V4NbGe4 (space group I4/m, #87); WC; theoretical band gap 0.0 eV